Calculations on a vacuum-separated Hf<sub>0.5</sub>Zr<sub>0.5</sub>O<sub>2</sub> (101) slab containing 12 cation planes and constructed from the non-centrosymmetric orthorhombic structure (space group Pca2_1) (polar axis c, Hf and Zr in alternate planes, with 3 H2O taken up on each face and 1 × (H⁺ taken off on the positive face and H⁺ added on the negative face) per 37 Å² cell) with r2SCAN+rVV10 (remark: not checked against measurements; the bare film is only metastable; some molecules are loosely bound and turn easily; sensitive to the arrangement of H) yield a ΔIP vs. bare film (bulk VBM reference, mean of both surfaces) of -0.96 eV.